DFT results

formula  symmetry  method  result
Ta3Nb2Ru  Imma, No. 74  DFT-r2SCAN  per-atom electron population of the occupied Ta(5d) states 3.9; occupied Ta 5d band center relative to the Fermi level -2.09 eV; per-atom electron population of the occupied Nb(4d) states 4.4; occupied Nb 4d band center relative to the Fermi level -1.83 eV; per-atom electron population of the occupied Ru(4d) states 7.2; occupied Ru 4d band center relative to the Fermi level -2.88 eV
C12H9Cl3INO  P-1, No. 2  r2SCAN+rVV10  per-atom electron population of the occupied C(2p) states 2.7; centre of gravity of the occupied C 2p states with respect to the top of the valence band -5.17 eV; per-atom electron population of the occupied H(1s) states 0.6; centre of gravity of the occupied H 1s states with respect to the top of the valence band -6.51 eV; per-atom electron population of the occupied O(2p) states 4.7; centre of gravity of the occupied O 2p states with respect to the top of the valence band -5.16 eV
La2TaIr4Ge3  P-4m2, No. 115  DFT-r2SCAN  per-atom electron population of the occupied La(5d) states 2.2; occupied La 5d band center relative to the Fermi level -2.78 eV; per-atom electron population of the occupied La(4f) states 0.2; occupied La 4f band center relative to the Fermi level -2.09 eV; per-atom electron population of the occupied Ta(5d) states 3.8; occupied Ta 5d band center relative to the Fermi level -3.00 eV
SrZn2Sn2  P21/m  DFT-r2SCAN  per-atom electron population of the occupied Zn(3d) states 10; occupied Zn 3d band center relative to the Fermi level -7.89 eV; per-atom electron population of the occupied Sn(5s) states 1.7; occupied Sn 5s band center relative to the Fermi level -7.64 eV; per-atom electron population of the occupied Sn(5p) states 3.7; occupied Sn 5p band center relative to the Fermi level -2.88 eV